DFT results

With r²SCAN+rVV10, against HSE06's band edges, we obtain for H_i in W3TeS5 [Cmc21, #36] a defect's donor level, below the conduction-band bottom of 0.26 eV, a defect's acceptor level, above the valence-band top of 1.09 eV, a defect's deepest level, from the nearer band edge of 0.26 eV and a formation energy of interstitial H⁺ at the valence-band top of 1.22 eV.

Calculations on H_i in Zn4Ta2O9 [P-3c1, #165] with r²SCAN, against HSE06's band edges yield a defect's donor level, below the conduction-band bottom of 1.38 eV, a defect's acceptor level, above the valence-band top of 3.38 eV, a defect's deepest level, from the nearer band edge of 1.38 eV and a formation energy of interstitial H⁺ at the valence-band top, from H2 gas of -1.75 eV.